Simulation summary

crystal & system & theory & remark & transition-state energy relative to the separated reactants [eV] \\
\hline
wurtzite CoO(0001) with 5.7 bridging OH per nm² (a model of cobalt's native oxide) & reaction Ru(PhEt)(Et-chd) → Ru(PhEt)* + Et-chd (Ru(PhEt)(Et-chd) = (1-ethyl-1,4-cyclohexadiene)(ethylbenzene)ruthenium), 1.40 nm² cell & rev-vdW-DF2//r2SCAN+rVV10 & r2SCAN+rVV10 missed its lab check on barriers; a lower path may exist; this method nearly closes the oxide's gap & 0.32 \\
bare (110) face of copper & reaction MoCl5 → MoCl5* (between the inhibitors) at a full inhibitor layer of aniline (bound by aniline → C6H6N* + ½ H2; 3.7 per nm²), cell footprint 1.08 nm² & r2SCAN+rVV10 & not checked against measurements; the top may be a constrained point on the way into the layer & -1.22 \\